Relaxed structures from a DFT study of Tl on Si's site at the Lomer edge dislocation in Si (Fd-3m)

They can include metastable forms and reference structures, such as a clean host or a free molecule. Learned potentials proposed many of the starting structures, and made any amorphous part.

The defect in the dipole's cell (Si559Tl, charge -1), relaxed in r2SCAN:
560
Lattice="19.118 -19.3038 -1.9265 19.1181 19.3038 1.9234 0 0 15.3992" pbc="T T T"
Si 19.192 -17.248 -0.003
Si 21.21 -15.867 -0.003
Si 17.382 -15.842 -0.004
Si 15.889 -11.682 -0.004
Si 19.626 -11.74 -0.002
Si 23.467 -11.735 -0.003
Si 12.153 -11.516 0.021
Si 25.447 -10.372 -0.003
Si 10.193 -10.287 0.005
Si 14.07 -10.262 0.017
Si 17.779 -10.322 -0.003
Si 21.549 -10.347 -0.002
Si 8.272 -6.47 -0.001
Si 12.115 -6.47 -0.001
Si 15.827 -6.306 -0.003
Si 19.53 -6.194 -0.003
Si 23.396 -6.169 -0.003
Si 27.35 -6.038 -0.003
Si 31.274 -6.039 -0.003
Si 10.193 -5.237 -0.001
Si 6.489 -5.021 -0.001
Si 13.898 -5.021 -0.001
Si 17.579 -4.812 -0.003
Si 21.395 -4.806 -0.003
Si 25.287 -4.743 -0.003
Si 33.337 -4.743 -0.003
Si 29.312 -4.577 -0.004
Si 9.003 -1.242 -0.002
Si 11.384 -1.243 -0.002
Si 5.409 -0.763 -0.001
Si 14.977 -0.762 -0.002
Si 1.535 -0.705 -0.002
Si 18.852 -0.705 -0.003
Si 22.73 -0.66 -0.004
Si 35.895 -0.66 -0.004
Si 26.664 -0.568 0.02
Si 31.961 -0.568 0.019
Si 18.843 -18.592 1.923
Si 17.573 -14.487 1.922
Si 21.39 -14.497 1.922
Si 19.526 -13.109 1.922
Si 23.392 -13.138 1.922
Si 15.821 -12.992 1.923
Si 10.194 -9.004 1.926
Si 14.063 -8.984 1.936
Si 17.782 -8.983 1.922
Si 21.55 -8.956 1.922
Si 25.448 -8.937 1.922
Si 29.312 -8.929 1.923
Si 8.26 -7.74 1.927
Si 12.127 -7.74 1.927
Si 15.905 -7.604 1.93
Si 19.627 -7.562 1.922
Si 23.468 -7.571 1.922
Si 27.375 -7.486 1.922
Si 10.193 -3.989 1.923
Si 6.582 -3.718 1.923
Si 13.806 -3.718 1.923
Si 17.392 -3.453 1.92
Si 21.218 -3.435 1.922
Si 25.156 -3.358 1.93
Si 33.468 -3.358 1.931
Si 29.313 -3.128 1.929
Si 8.504 -2.475 1.923
Si 11.882 -2.475 1.923
Si 4.984 -2.096 1.924
Si 15.402 -2.095 1.922
Si 19.202 -2.049 1.921
Si 23.058 -2.019 1.921
Si 35.565 -2.02 1.92
Si 27.053 -1.925 1.933
Si 31.572 -1.924 1.932
Si 7.937 1.895 1.924
Si 12.45 1.895 1.924
Si 3.934 2.022 1.924
Si 16.453 2.022 1.923
Si 20.314 2.055 1.922
Si 24.11 2.097 1.919
Si 34.513 2.098 1.918
Si 27.627 2.479 1.918
Si 30.998 2.479 1.92
Si 10.193 3.109 1.924
Si 6.041 3.342 1.924
Si 14.346 3.342 1.924
Si 18.295 3.436 1.923
Si 22.124 3.462 1.921
Si 25.706 3.722 1.923
Si 32.918 3.724 1.923
Si 8.257 7.481 1.924
Si 12.131 7.481 1.924
Si 16.038 7.568 1.924
Si 19.879 7.564 1.925
Si 23.616 7.621 1.92
Si 27.352 7.789 1.946
Si 10.194 8.924 1.924
Si 14.058 8.932 1.924
Si 17.956 8.956 1.925
Si 21.726 8.982 1.922
Si 25.434 9.042 1.942
Si 23.678 12.998 1.921
Si 16.11 13.134 1.923
Si 19.975 13.109 1.923
Si 18.111 14.498 1.923
Si 21.926 14.491 1.922
Si 29.313 3.998 1.98
Si 19.192 -17.249 3.848
Si 21.21 -15.867 3.848
Si 17.383 -15.842 3.848
Si 15.891 -11.678 3.849
Si 19.624 -11.742 3.847
Si 23.466 -11.736 3.847
Si 12.13 -11.548 3.848
Si 25.447 -10.373 3.847
Si 10.194 -10.288 3.849
Si 14.053 -10.284 3.848
Si 17.781 -10.318 3.848
Si 21.547 -10.349 3.846
Si 8.272 -6.463 3.849
Si 12.115 -6.463 3.849
Si 15.837 -6.289 3.849
Si 19.531 -6.193 3.848
Si 27.348 -6.042 3.85
Si 31.276 -6.043 3.85
Si 10.193 -5.231 3.849
Si 6.487 -5.016 3.849
Si 13.9 -5.016 3.849
Si 17.587 -4.801 3.848
Si 21.396 -4.807 3.848
Si 9.002 -1.242 3.849
Si 11.384 -1.243 3.849
Si 5.408 -0.764 3.849
Si 14.979 -0.763 3.848
Si 1.535 -0.708 3.849
Si 18.852 -0.708 3.848
Si 22.726 -0.668 3.848
Si 35.898 -0.667 3.846
Si 26.667 -0.553 3.845
Si 31.957 -0.552 3.845
Si 7.543 0.545 3.849
Si 12.843 0.545 3.849
Si 3.6 0.669 3.849
Si 16.787 0.669 3.848
Si 20.662 0.712 3.847
Si 24.535 0.764 3.846
Si 34.09 0.765 3.845
Si 28.12 1.241 3.842
Si 30.504 1.241 3.843
Si 10.194 4.571 3.849
Si 6.167 4.74 3.849
Si 14.22 4.739 3.849
Si 18.116 4.807 3.848
Si 21.933 4.816 3.847
Si 25.613 5.024 3.848
Si 33.012 5.025 3.848
Si 8.23 6.033 3.849
Si 12.156 6.033 3.849
Si 16.113 6.165 3.848
Si 19.98 6.194 3.848
Si 23.685 6.311 3.847
Si 27.39 6.481 3.849
Si 31.234 6.482 3.849
Si 17.955 10.346 3.849
Si 21.723 10.321 3.847
Si 14.058 10.367 3.849
Si 16.038 11.732 3.849
Si 19.878 11.741 3.848
Si 12.131 11.817 3.849
Si 18.288 15.869 3.848
Si 22.113 15.85 3.846
Si 20.304 17.255 3.846
Si 23.393 -6.175 3.851
Si 25.282 -4.751 3.852
Si 33.342 -4.752 3.853
Si 29.312 -4.582 3.851
Si 29.312 5.246 3.877
Si 25.441 10.319 3.861
Si 23.6 11.7 3.855
Si 18.842 -18.591 5.775
Si 17.573 -14.486 5.774
Si 21.39 -14.497 5.773
Si 19.526 -13.108 5.773
Si 23.392 -13.137 5.772
Si 15.821 -12.992 5.774
Si 10.194 -9.004 5.772
Si 14.063 -8.985 5.761
Si 17.782 -8.983 5.774
Si 21.547 -8.961 5.772
Si 25.447 -8.94 5.772
Si 29.312 -8.932 5.772
Si 8.26 -7.74 5.771
Si 12.127 -7.74 5.771
Si 15.905 -7.604 5.767
Si 19.626 -7.562 5.773
Si 23.464 -7.58 5.772
Si 27.373 -7.491 5.772
Si 10.193 -3.989 5.776
Si 6.582 -3.718 5.775
Si 13.806 -3.717 5.775
Si 17.392 -3.453 5.776
Si 21.217 -3.436 5.773
Si 25.162 -3.347 5.772
Si 33.462 -3.347 5.773
Si 29.312 -3.116 5.772
Si 8.504 -2.474 5.774
Si 11.882 -2.475 5.775
Si 4.984 -2.096 5.775
Si 15.403 -2.095 5.774
Si 19.202 -2.049 5.775
Si 23.058 -2.021 5.773
Si 35.566 -2.021 5.772
Si 27.056 -1.898 5.772
Si 31.568 -1.898 5.772
Si 7.937 1.895 5.774
Si 12.45 1.895 5.774
Si 3.934 2.022 5.774
Si 16.454 2.022 5.774
Si 20.313 2.055 5.773
Si 24.111 2.097 5.773
Si 34.514 2.098 5.771
Si 27.626 2.473 5.771
Si 30.999 2.473 5.772
Si 10.193 3.109 5.774
Si 6.041 3.342 5.774
Si 14.346 3.342 5.774
Si 18.295 3.437 5.774
Si 22.123 3.461 5.773
Si 25.706 3.722 5.772
Si 32.918 3.723 5.772
Si 29.312 3.992 5.772
Si 8.256 7.481 5.773
Si 12.131 7.481 5.773
Si 16.039 7.567 5.773
Si 19.882 7.561 5.773
Si 23.614 7.624 5.772
Si 27.376 7.755 5.772
Si 10.194 8.923 5.773
Si 14.059 8.93 5.773
Si 17.958 8.953 5.773
Si 21.725 8.986 5.773
Si 25.452 9.019 5.773
Si 23.668 13.015 5.773
Si 16.113 13.129 5.778
Si 19.974 13.11 5.773
Si 18.11 14.497 5.773
Si 21.917 14.502 5.773
Si 19.192 -17.247 7.7
Si 21.21 -15.867 7.698
Si 17.382 -15.841 7.7
Si 15.888 -11.682 7.701
Si 19.625 -11.741 7.698
Si 23.466 -11.735 7.698
Si 12.153 -11.516 7.676
Si 25.447 -10.373 7.698
Si 10.193 -10.287 7.693
Si 14.07 -10.262 7.68
Si 17.779 -10.322 7.699
Si 21.548 -10.349 7.698
Si 8.272 -6.471 7.699
Si 12.115 -6.47 7.699
Si 15.827 -6.306 7.7
Si 19.529 -6.194 7.698
Si 23.391 -6.175 7.694
Si 27.348 -6.042 7.695
Si 31.276 -6.043 7.695
Si 10.193 -5.237 7.699
Si 6.49 -5.021 7.699
Si 13.897 -5.021 7.699
Si 17.578 -4.812 7.699
Si 21.394 -4.808 7.698
Si 25.281 -4.751 7.692
Si 33.343 -4.752 7.692
Si 29.312 -4.583 7.693
Si 9.002 -1.242 7.699
Si 11.384 -1.242 7.7
Si 5.407 -0.763 7.7
Si 14.979 -0.763 7.699
Si 1.534 -0.705 7.701
Si 18.853 -0.706 7.7
Si 22.726 -0.667 7.698
Si 35.898 -0.667 7.697
Si 26.668 -0.553 7.7
Si 31.957 -0.552 7.699
Si 7.543 0.546 7.699
Si 12.843 0.546 7.699
Si 3.6 0.669 7.7
Si 16.787 0.67 7.699
Si 20.663 0.713 7.699
Si 24.535 0.765 7.7
Si 34.09 0.766 7.698
Si 28.12 1.241 7.7
Si 30.504 1.241 7.702
Si 10.194 4.571 7.699
Si 6.167 4.74 7.699
Si 14.22 4.739 7.699
Si 18.116 4.807 7.699
Si 21.933 4.817 7.699
Si 25.613 5.024 7.697
Si 33.012 5.025 7.696
Si 29.312 5.246 7.667
Si 8.23 6.033 7.699
Si 12.156 6.033 7.699
Si 16.113 6.165 7.699
Si 19.98 6.195 7.698
Si 23.684 6.312 7.698
Si 27.39 6.481 7.696
Si 31.234 6.482 7.695
Si 17.959 10.342 7.698
Si 21.724 10.321 7.698
Si 25.442 10.319 7.685
Si 14.06 10.363 7.699
Si 16.042 11.724 7.698
Si 19.878 11.741 7.698
Si 23.601 11.7 7.69
Si 12.133 11.812 7.699
Si 18.289 15.868 7.699
Si 22.112 15.85 7.701
Si 20.303 17.255 7.7
Si 18.845 -18.591 9.625
Si 17.573 -14.484 9.624
Si 21.39 -14.496 9.623
Si 19.525 -13.107 9.621
Si 23.392 -13.138 9.622
Si 15.809 -13.002 9.626
Si 10.194 -9.013 9.622
Si 14.05 -9.007 9.625
Si 17.78 -8.985 9.624
Si 21.548 -8.957 9.623
Si 25.447 -8.937 9.622
Si 29.312 -8.93 9.622
Si 8.262 -7.747 9.623
Si 12.125 -7.747 9.623
Si 15.892 -7.62 9.625
Si 19.624 -7.563 9.623
Si 23.467 -7.572 9.622
Si 27.374 -7.487 9.622
Si 10.193 -3.991 9.624
Si 6.582 -3.72 9.624
Si 13.805 -3.72 9.624
Si 17.391 -3.456 9.623
Si 21.218 -3.435 9.623
Si 25.156 -3.358 9.614
Si 33.468 -3.358 9.614
Si 29.313 -3.128 9.615
Si 8.505 -2.476 9.624
Si 11.882 -2.477 9.624
Si 4.985 -2.098 9.625
Si 15.402 -2.097 9.623
Si 19.2 -2.051 9.624
Si 23.058 -2.019 9.624
Si 35.566 -2.02 9.623
Si 27.053 -1.925 9.612
Si 31.572 -1.924 9.612
Si 7.937 1.896 9.624
Si 12.45 1.895 9.624
Si 3.934 2.022 9.625
Si 16.454 2.023 9.624
Si 20.315 2.056 9.624
Si 24.111 2.097 9.627
Si 34.514 2.098 9.625
Si 27.627 2.479 9.624
Si 30.998 2.479 9.625
Si 10.193 3.109 9.624
Si 6.041 3.342 9.624
Si 14.346 3.342 9.624
Si 18.295 3.437 9.624
Si 22.124 3.462 9.626
Si 25.706 3.722 9.622
Si 32.918 3.724 9.621
Si 29.313 3.998 9.565
Si 8.256 7.481 9.624
Si 12.131 7.481 9.624
Si 16.039 7.567 9.624
Si 19.88 7.563 9.623
Si 23.617 7.621 9.626
Si 27.352 7.789 9.599
Si 10.194 8.923 9.624
Si 14.059 8.93 9.624
Si 17.957 8.954 9.624
Si 21.726 8.982 9.624
Si 25.434 9.042 9.604
Si 23.679 12.998 9.624
Si 16.115 13.128 9.62
Si 19.976 13.109 9.624
Si 18.111 14.496 9.624
Si 21.926 14.49 9.624
Si 29.311 5.352 11.372
Si 19.206 -17.247 11.547
Si 21.218 -15.868 11.547
Si 17.4 -15.842 11.547
Si 15.884 -11.684 11.548
Si 19.622 -11.741 11.548
Si 23.465 -11.735 11.547
Si 12.116 -11.566 11.548
Si 25.446 -10.372 11.547
Si 10.193 -10.291 11.549
Si 14.039 -10.298 11.548
Si 17.775 -10.323 11.548
Si 21.546 -10.348 11.547
Si 8.272 -6.473 11.549
Si 12.114 -6.472 11.548
Si 15.828 -6.305 11.548
Si 19.53 -6.194 11.547
Si 23.396 -6.169 11.548
Si 27.35 -6.038 11.547
Si 31.275 -6.039 11.547
Si 10.193 -5.238 11.549
Si 6.49 -5.022 11.549
Si 13.897 -5.022 11.548
Si 17.58 -4.812 11.548
Si 21.395 -4.807 11.548
Si 25.287 -4.743 11.547
Si 33.337 -4.743 11.548
Si 29.312 -4.577 11.548
Si 9.003 -1.243 11.548
Si 11.384 -1.244 11.549
Si 5.409 -0.764 11.549
Si 14.977 -0.763 11.548
Si 1.536 -0.707 11.549
Si 18.851 -0.707 11.548
Si 22.73 -0.659 11.549
Si 35.895 -0.66 11.547
Si 26.664 -0.568 11.525
Si 31.962 -0.568 11.525
Si 7.544 0.545 11.549
Si 12.842 0.545 11.549
Si 3.601 0.669 11.55
Si 16.785 0.669 11.548
Si 20.66 0.713 11.55
Si 28.12 1.208 11.529
Si 30.507 1.21 11.531
Si 10.194 4.57 11.549
Si 6.167 4.74 11.549
Si 14.22 4.739 11.549
Si 18.116 4.808 11.549
Si 21.931 4.819 11.55
Si 25.631 5.019 11.55
Si 32.993 5.019 11.55
Si 8.23 6.033 11.549
Si 12.156 6.033 11.549
Si 16.113 6.165 11.549
Si 19.981 6.196 11.547
Si 27.376 6.515 11.509
Si 31.247 6.514 11.509
Si 17.957 10.345 11.549
Si 21.726 10.319 11.548
Si 25.455 10.296 11.549
Si 14.058 10.367 11.549
Si 16.039 11.731 11.549
Si 19.88 11.74 11.549
Si 23.613 11.684 11.55
Si 12.132 11.817 11.549
Si 22.114 15.847 11.548
Si 18.288 15.869 11.549
Si 20.305 17.253 11.548
Si 24.544 0.769 11.555
Si 34.082 0.769 11.552
Si 23.695 6.301 11.551
Si 18.844 -18.59 13.47
Si 17.574 -14.485 13.471
Si 21.39 -14.496 13.472
Si 19.525 -13.107 13.474
Si 23.392 -13.137 13.472
Si 15.81 -13.002 13.47
Si 10.194 -9.013 13.475
Si 14.05 -9.007 13.472
Si 17.78 -8.985 13.472
Si 21.548 -8.957 13.472
Si 25.448 -8.937 13.472
Si 29.312 -8.93 13.472
Si 8.262 -7.747 13.474
Si 12.125 -7.746 13.474
Si 15.892 -7.619 13.471
Si 19.624 -7.563 13.472
Si 23.467 -7.572 13.472
Si 27.374 -7.486 13.472
Si 10.193 -3.992 13.473
Si 6.582 -3.72 13.473
Si 13.805 -3.72 13.473
Si 17.391 -3.455 13.472
Si 21.218 -3.434 13.472
Si 25.167 -3.341 13.472
Si 33.458 -3.342 13.472
Si 29.312 -3.111 13.472
Si 8.505 -2.477 13.473
Si 11.882 -2.477 13.474
Si 4.985 -2.097 13.474
Si 15.402 -2.096 13.472
Si 19.201 -2.05 13.472
Si 23.059 -2.018 13.472
Si 35.565 -2.018 13.471
Si 27.059 -1.89 13.472
Si 31.565 -1.891 13.472
Si 7.939 1.896 13.473
Si 12.448 1.896 13.473
Si 3.94 2.023 13.474
Si 16.448 2.023 13.473
Si 20.298 2.057 13.472
Si 24.107 2.12 13.473
Si 34.519 2.118 13.471
Si 27.523 2.295 13.471
Si 31.092 2.308 13.472
Si 10.193 3.108 13.473
Si 6.044 3.341 13.473
Si 14.342 3.341 13.473
Si 18.288 3.435 13.473
Si 22.103 3.463 13.473
Si 25.736 3.706 13.472
Si 32.891 3.706 13.472
Tl 29.303 4.075 13.473
Si 8.256 7.481 13.473
Si 12.131 7.481 13.473
Si 16.04 7.568 13.474
Si 19.884 7.562 13.473
Si 23.621 7.619 13.473
Si 27.389 7.737 13.472
Si 10.194 8.924 13.473
Si 14.059 8.932 13.473
Si 17.959 8.954 13.474
Si 21.73 8.981 13.473
Si 25.466 9.005 13.473
Si 23.677 12.999 13.472
Si 16.11 13.134 13.474
Si 19.975 13.109 13.473
Si 18.111 14.497 13.474
Si 21.925 14.491 13.473
Si 7.544 0.545 15.398
Si 12.842 0.546 15.397
Si 3.601 0.669 15.398
Si 16.786 0.669 15.397
Si 20.661 0.713 15.394
Si 24.544 0.768 15.391
Si 34.082 0.769 15.39
Si 28.12 1.207 15.413
Si 30.507 1.21 15.414
Si 10.194 4.57 15.398
Si 6.167 4.74 15.398
Si 14.219 4.739 15.398
Si 18.116 4.808 15.398
Si 21.93 4.819 15.397
Si 25.631 5.019 15.395
Si 32.993 5.019 15.394
Si 8.23 6.033 15.398
Si 12.156 6.033 15.399
Si 16.113 6.166 15.398
Si 19.98 6.197 15.4
Si 23.695 6.301 15.394
Si 27.375 6.516 15.436
Si 31.247 6.514 15.434
Si 17.957 10.345 15.398
Si 21.726 10.319 15.397
Si 25.455 10.296 15.396
Si 14.058 10.367 15.398
Si 16.039 11.731 15.398
Si 19.88 11.74 15.398
Si 23.613 11.684 15.395
Si 12.132 11.817 15.398
Si 22.114 15.848 15.397
Si 18.287 15.87 15.398
Si 20.305 17.254 15.397
Si 29.311 5.353 15.573
